DFT results

Calculations on MgBa3O4 in #194 with rigid-ion Morse (force field) (remark: doubtful: the cell and its end members may not have kept one structure) yield a mixing energy relative to BaO and MgO in the P63/mmc structure of 309.2 meV/atom.